| Compound | Space group | Functional | Cell volume per atom [Å3/atom] |
|---|---|---|---|
| Nb9Ni4Ge | I4/mcm | DFT (r2SCAN) | 15.5 |